First-principles data

r2SCAN predicts that HfMnZn2 in Pmn21 has a maximum local moment m_max of 3.98 μB, a μ_0M_s of 0.52 T, an unsigned degree of spin polarisation at E_F of 14 % and a magnetic energy difference ΔE = E_other − E_FM (lowest-energy other order) of 17 meV per magnetic atom.